With PET-OMat-S (machine-learned potential), we obtain for Ti₂W₂AgCu₅ (No. 99) an enthalpy of formation of 0.12 eV per atom.
Calculations on Cs₃Au₂I (No. 123) with SCAN (remark: doubtful: it includes the strain energy of another functional's geometry) yield an enthalpy of formation of -0.92 eV per atom.
Calculations on HfFeH (No. 51) with rVV10 yield an enthalpy of formation of -0.29 eV per atom.
Calculations on CoNi12Cu3 (P4/mmm) with HSE06 yield an enthalpy of formation of 0.02 eV per atom.
Calculations on TbNiC₂ (No. 38) with MS-B86bl (remark: doubtful: it includes the strain energy of another functional's geometry) yield an enthalpy of formation of -0.32 eV per atom.
Calculations on Cs₂Tl₃I₂Br₃ (No. 12) with LAK (remark: doubtful: it includes the strain energy of another functional's geometry) yield an enthalpy of formation of -1.47 eV per atom.
With r2SCAN, we obtain for EuMg₅ (No. 191) an enthalpy of formation of -0.05 eV per atom.
Calculations on LaYLiAl (P4mm) with r2SCAN yield an enthalpy of formation of -0.21 eV per atom.
With PET-OMat-S (machine-learned potential), we obtain for Li₃NbS₃Se (No. 160) an enthalpy of formation of -1.12 eV per atom.
With LDA, we obtain for Mg₂Zn₂S₃Se (No. 12) (remark: doubtful: it includes the strain energy of another functional's geometry) an enthalpy of formation of -1.15 eV per atom.
With PBEsol, we obtain for Cu₂ZnGeS₄ (No. 111) an enthalpy of formation of -0.48 eV per atom.
With SevenNet-0 (machine-learned potential), we obtain for Zr2FeCoNi2GaAl (Pmm2) an enthalpy of formation of -0.51 eV per atom.
With MS1, we obtain for CdHg3Te4 (Amm2) an enthalpy of formation of -0.29 eV per atom.
Calculations on Zn6TiO8 (Fm-3m) with RPA@r2SCAN yield an enthalpy of formation of -1.91 eV per atom.
Calculations on Ba₂Mg₆Si₂Ge (No. 8) with HSE06 (remark: doubtful: it includes the strain energy of another functional's geometry) yield an enthalpy of formation of -0.30 eV per atom.
Calculations on HfSnS₄ (No. 12) with LDA (remark: doubtful: it includes the strain energy of another functional's geometry) yield an enthalpy of formation of -1.04 eV per atom.
Calculations on Ru2CoAl3 (Cmmm) with LDA (remark: doubtful: it includes the strain energy of another functional's geometry) yield an enthalpy of formation of -0.65 eV per atom.
With AM05, we obtain for ScInGa2N4 (P4/mmm) (remark: doubtful: it includes the strain energy of another functional's geometry) an enthalpy of formation of -0.35 eV per atom.
With r2SCAN+rVV10, we obtain for Re3SSe5 (Cm) an enthalpy of formation of -0.27 eV per atom.
With r2SCAN, we obtain for Al6PAs5 (R3) an enthalpy of formation of -0.64 eV per atom.
With r2SCAN, we obtain for CdTeMoO6 (P21212) (remark: doubtful: it includes the strain energy of another functional's geometry) an enthalpy of formation of -1.64 eV per atom.
With PBEsol, we obtain for Sr₂Ti₃O₈ (No. 12) an enthalpy of formation of -3.21 eV per atom.
With r2SCAN+rVV10, we obtain for Mg₃Cu₂In₂ (No. 166) an enthalpy of formation of -0.08 eV per atom.
Calculations on BaPdP₂ (No. 63) with r2SCAN+SOC (remark: doubtful: it includes the strain energy of another functional's geometry) yield an enthalpy of formation of -0.88 eV per atom.
With SevenNet-0 (machine-learned potential), we obtain for RhSb₃Se₃S₅ (No. 8) (remark: doubtful: it includes the strain energy of another functional's geometry) an enthalpy of formation of -0.21 eV per atom.
With HSE06, we obtain for KZrTe₂ (No. 160) an enthalpy of formation of -1.11 eV per atom.
Calculations on Zr₂WAg (No. 123) with RPA@r2SCAN yield an enthalpy of formation of 0.04 eV per atom.
Calculations on InBSb₂ (No. 160) with SCAN (remark: doubtful: it includes the strain energy of another functional's geometry) yield an enthalpy of formation of 0.40 eV per atom.
Calculations on Cs₂Na₂Mg₄Sb₃As (No. 107) with SCAN yield an enthalpy of formation of -0.62 eV per atom.
Calculations on TiMo₂Ge₂ (No. 127) with PBEsol yield an enthalpy of formation of -0.27 eV per atom.
With PBEsol, we obtain for ordered Sn₀.₂₅Si₀.₇₅C₂ (No. 156) an enthalpy of formation of 0.53 eV per atom.
With MS0, we obtain for CuAlSTe (No. 1) (remark: doubtful: it includes the strain energy of another functional's geometry) an enthalpy of formation of -0.53 eV per atom.